Computed values

compound, symmetry, functional, result, expt.
F4 Fe1 Na2, "Pbam, no. 55", DFT-r2SCAN, average volume per atom 12.2 Å3/atom, -
Br1 La2 Os2, "R-3m, no. 166", DFT-PBE, density 8.86 g/cm^3; crystal binding energy relative to isolated atoms 6.03 eV/atom; density of states at the Fermi level 0.98 per eV per atom, -
Ge1 Sn1 Te2, "R-3m, no. 166", r²SCAN+rVV10, calculated direct band gap 0.23 eV, -
Cl6 Co1 Cs2 V1, "Pmma, no. 51", r²SCAN+U+rVV10, heat of formation -1.80 eV/atom, -
LiCl·H2O, Pmm2, DFT-HSE06, calculated direct band gap 6.19 eV, -
Bi2 Pb1 S2 Te2, "R-3m, no. 166", rev-vdW-DF2, net magnetization 0.00 μB per atom, -
Ba3 Fe1 Ni2 O8, "P21/m, no. 11", r²SCAN+U, average volume per atom 13.8 Å3/atom, -
PbTiO3, R-3, r²SCAN+rVV10, bulk modulus B 47 GPa, "PbTiO3 (tetragonal perovskite, P4mm): bulk modulus = 88 GPa (single crystal, Brillouin light scattering)"
Al3 Fe2 Si1, "Fd-3m, no. 227", DFT-r2SCAN, net magnetization 0.00 μB per atom, -
Ag1 Cl2 Cs1, "Cccm, no. 66", DD-r²SCANH with spin-orbit coupling, difference between the lowest direct and fundamental band gaps (E_dir − Eg) in DD-r2SCANH 0.00 eV, -
Bi1 Eu3 Li3 Pb2, "P-6m2, no. 187", DFT-r2SCAN, heat of formation -0.71 eV/atom, -
orthorhombic CsSnBr3, Pnma, DFT-r2SCAN, heat of formation -1.36 eV/atom, -